First-principles data

At the scalar-relativistic r²SCAN level, an isolated pair of neutral Kr and Tc atoms (lowest electronic state found, relative to the separate atoms) (remark: not checked against measurements; r2SCAN's free Tc atom has a configuration that isn't the lowest in CCSD(T)) shows an interatomic potential energy U(r) at r = 1 Å of 192.9 eV, an interatomic potential energy U(r) at r = 1.1 Å of 124.4 eV, an interatomic potential energy U(r) at r = 1.2 Å of 81.56 eV, an interatomic potential energy U(r) at r = 1.3 Å of 54.04 eV, an interatomic potential energy U(r) at r = 1.4 Å of 35.91 eV and an interatomic potential energy U(r) at r = 1.5 Å of 24.02 eV. According to scalar-relativistic Hartree-Fock, a two-atom system of uncharged Ar and Hf in free space (lowest state found, referenced to the free atoms) (remark: not checked against measurements; lacks spin-orbit coupling, which matters here) has an interatomic potential energy U(r) at r = 1 Å of 147.0 eV, an interatomic potential energy U(r) at r = 1.1 Å of 99.05 eV, an interatomic potential energy U(r) at r = 1.2 Å of 68.32 eV, an interatomic potential energy U(r) at r = 1.3 Å of 47.60 eV, an interatomic potential energy U(r) at r = 1.4 Å of 33.59 eV and an interatomic potential energy U(r) at r = 1.5 Å of 23.77 eV.